Calculated properties

When the recoil ejection of SiCl from the surface of Si(111), with one H on each top Si atom, then modified (H replaced by Cl: 0.9 per nm²) (kick along the outward normal to the group SiCl as a whole, which has 3 Si-Si bonds to the surface and whose Si lies 2.09 Å below the highest atom, 1.15 nm² cell at 0 K, one trajectory after a recoil of 9.622 eV) is calculated with r2SCAN molecular dynamics, the surface-normal KE of SiCl at 9.68 fs is 8.70 eV, the surface-normal KE of SiCl at 20.16 fs is 6.52 eV, the surface-normal KE of SiCl at 33.89 fs is 4.01 eV, the surface-normal KE of SiCl at 49.26 fs is 2.63 eV, the surface-normal KE of SiCl at 69.06 fs is 1.63 eV and the surface-normal KE of SiCl at 93.26 fs is 0.90 eV.